Calculated properties

r2SCAN+U run on KMn(HCO₂)₃ (space group C2/c) finished: mean atoms-in-molecules (AIM) charge on K = 0.90 e, mean atoms-in-molecules (AIM) charge on Mn = 1.62 e, mean atoms-in-molecules (AIM) charge on H = 0.04 e, mean atoms-in-molecules (AIM) charge on C = 1.74 e, mean atoms-in-molecules (AIM) charge on O = -1.30 e